Simulation summary

When Cu2BeSiS4 (space group I-42m, #121) is calculated with r²SCAN, the square root of the 1D mean-square displacement of Be at 0 K is 7.0 pm, the square root of the 1D mean-square displacement of Be at 300 K is 9.6 pm, the square root of the 1D mean-square displacement of Si at 0 K is 4.7 pm, the square root of the 1D mean-square displacement of Si at 300 K is 7.6 pm, the square root of the 1D mean-square displacement of S at 0 K is 4.8 pm and the square root of the 1D mean-square displacement of S at 300 K is 8.1 pm.
When Heusler Co2FeSi (at a temperature of 300 K) is calculated with r²SCAN, the median mean free path of heat-carrying phonons is 29 nm, the v_median of heat-carrying phonons is 3.2 km/s and the τ_median of heat-conducting phonons is 10 ps.
We ran r2SCAN with spin–orbit coupling on the cadmium zinc selenide Cd4ZnSe5 (space group R3m, #160) (remark: The undoped crystal's own electrons and holes change the coefficient by 10 μV/K or more up to 10¹⁸ per cm³ at 900 K, and the second set's often at heavier doping and lower temperature too. Those values hang on the gap, and on giving electrons and holes the same relaxation time. r2SCAN usually makes a gap too narrow. HSE06 gives these bands a gap of 1.45 eV) and found that its intrinsic Seebeck coefficient at 600 K with DOS scattering is -829 μV K⁻¹ and its intrinsic Seebeck coefficient at 900 K with DOS scattering is -548 μV K⁻¹.
We ran r²SCAN on Zr3SnO8 (space group P-43m) and found that its maximum phonon frequency is 739 cm⁻¹, its highest LO phonon frequency at Γ is 728 cm⁻¹, its ⟨ωph⟩ is 371 cm⁻¹, its Debye temperature from the first moment of the phonon density of states is 712 K, its largest gap in the phonon spectrum is 31 cm⁻¹ and its zero-point vibrational energy is 69.0 meV/atom.
When thortveitite (Sc2Si2O7) (space group C2/m) (at 600 K) is calculated with r²SCAN, the lattice thermal conductivity κL is 4.8 W/mK, the isotopically pure lattice thermal conductivity is 4.8 W/mK, the lattice thermal conductivity κL for 100 nm grains is 3.9 W/mK, the lattice thermal diffusivity αL is 1.5 mm²/s, the isochoric heat capacity per unit volume is 3.15 MJ/(m³ K) and the anharmonic linewidth/frequency (heat-capacity-weighted, %) is 4.2.
We ran r2SCAN+rVV10 on antifluorite Rb2O (space group Fm-3m) (at 300 K) and found that its median mean free path of heat-carrying phonons is 6.8 nm, its v_median of heat-carrying phonons is 2.3 km/s and its τ_median of heat-conducting phonons is 3.0 ps.
We ran HSE06 with spin–orbit coupling on conduction-band electrons in Ba2GeTe2S2 (space group P21/m, #11) and found that its maximum S²σ/τ at 300 K is 5.9 ×10¹⁰ W/(m K² s), its maximum S²σ/τ at 600 K is 18 ×10¹⁰ W/(m K² s) and its maximum S²σ/τ at 900 K is 31 ×10¹⁰ W/(m K² s).
When CrMoSe2S2 (space group P-6m2, #187) (at a temperature of 600 K) is calculated with r2SCAN+rVV10, the median speed of heat-carrying phonons along the lowest-κ direction is 1.4 km/s and the median relaxation time τ of the heat carriers in the most thermally resistive direction is 39 ps.
We ran r²SCAN on BiBO3 (bismuth orthoborate) (space group P21/c, #14) and found that its average phonon frequency of the Bi atoms is 105 cm⁻¹, its average phonon frequency of the B atoms is 882 cm⁻¹ and its average phonon frequency of the O atoms is 458 cm⁻¹.
We ran HSE06 with spin–orbit coupling on conduction-band electrons in β-cobalt oxyhydroxide and found that its 300 K Seebeck coefficient when doped to 1e+18 carriers per cubic centimeter is -673 μV K⁻¹, its 300 K Seebeck coefficient when doped to 1e+19 carriers per cubic centimeter is -475 μV K⁻¹, its 300 K Seebeck coefficient when doped to 1e+20 carriers per cubic centimeter is -280 μV K⁻¹ and its 300 K Seebeck coefficient when doped to 1e+21 carriers per cubic centimeter is -112 μV K⁻¹.
When CaPbF6 (calcium hexafluoroplumbate) (space group Fm-3m, #225) is calculated with r²SCAN, the average volume per atom is 20 Å^3/atom.
When conduction-band electrons in natroxalate (sodium oxalate) is calculated with HSE06 with spin–orbit coupling, the maximum S²σ/τ at 300 K is 6.5 ×10¹⁰ W/(m K² s), the maximum S²σ/τ at 600 K is 12 ×10¹⁰ W/(m K² s) and the maximum S²σ/τ at 900 K is 14 ×10¹⁰ W/(m K² s).
We ran HSE06 on the barium gallium hydride BaGaH5 (space group P21, #4) and found that its high-frequency relative permittivity is 3.64, its refr. index is 1.91, its birefringence Δn is 0.017, its electronic zero-frequency reflectivity R(0) is 0.098 and its αe is 11.0 Å³ per formula unit.
When TeOF2 (space group P21) is calculated with r2SCAN and r2SCAN+rVV10 (remark: signs depend on the cell's orientation), the optical-phonon contribution to the Pockels tensor element r32 is 10.4 pm/V, the optical-phonon contribution to the Pockels tensor element r12 is 5.92 pm/V, the optical-phonon contribution to the Pockels tensor element r52 is -3.44 pm/V, the optical-phonon contribution to the Pockels tensor element r43 is 1.71 pm/V, the optical-phonon contribution to the Pockels tensor element r22 is 1.22 pm/V and the optical-phonon contribution to the Pockels tensor element r63 is -0.66 pm/V.
We ran r²SCAN on BiGa3(BO3)4 (space group R32, #155) and found that its maximum Pockels coefficient r_max is 1.37 pm/V, its largest product of the cubed refractive index and the Pockels coefficient is 10.3 pm/V and its max. EO figure of merit n³r/εr (εr parallel to the field) is 0.84 pm/V.
When the strontium manganese oxide Sr6Mn5O15 (space group R32, #155) (at a temperature of 300 K) is calculated with r2SCAN+U, the median speed of heat-carrying phonons along the lowest-κ direction is 2.2 km/s and the median relaxation time τ of the heat carriers in the most thermally resistive direction is 5.4 ps.